Calculated properties

Calculations on Ga3BP4 (space group P-43m) with PBE (remark: doubtful: it includes the strain energy of another functional's geometry) yield an energy of mixing from BP and GaP in the F-43m structure of 138.8 meV/atom.
With PBE, we obtain for GaB3P4 (space group P-43m) (remark: doubtful: it includes the strain energy of another functional's geometry) an energy of mixing from BP and GaP in the F-43m structure of 219.6 meV/atom.
Calculations on GaBP2 (space group P-4m2) with PBE+D3 (remark: doubtful: it includes the strain energy of another functional's geometry) yield an energy of mixing from BP and GaP in the F-43m structure of 232.5 meV/atom.